| Compound | Case | Method | Remark | Adlayer formation energy per adsorbate at 0.9 nm⁻², from CH4(g), NH3(g) and H2(g) [eV] | Adlayer formation energy per adsorbate at 1.8 nm⁻², from CH4(g), NH3(g) and H2(g) [eV] | Adlayer formation energy per adsorbate at 3.6 nm⁻², from CH4(g), NH3(g) and H2(g) [eV] | Adlayer formation energy per adsorbate at 4.5 nm⁻², from CH4(g), NH3(g) and H2(g) [eV] | Adlayer formation energy per adsorbate at 5.4 nm⁻², from CH4(g), NH3(g) and H2(g) [eV] | Adlayer formation energy per adsorbate at 7.1 nm⁻², from CH4(g), NH3(g) and H2(g) [eV] |
|---|---|---|---|---|---|---|---|---|---|
| an adlayer of CN on N-terminated ε-TaN(10-11) | 1.12 nm² cell | RPBE//rev-vdW-DF2 | not checked against measurements | 1.50 | 1.53 | 1.78 | 1.99 | 2.19 | 2.57 |